With PBEsol on rescaled r²SCAN geometries, we obtain for interstitial B in PtAl2 (space group Fm-3m) (B takes a site of Pt and pushes that atom out, under 1 bar each of B2H6 and H2, if no compound forms) (remark: not checked against measurements; the lowest interstitial has a host atom off its site, which may take a high barrier to reach; in the undisturbed crystal it would dissolve less, bind to vacancies much more strongly and perhaps move faster; beyond the dilute limit, so only a formal value) a base-10 logarithm of the solid solubility of boron at 800 °C in atoms per matrix atom of 0.8.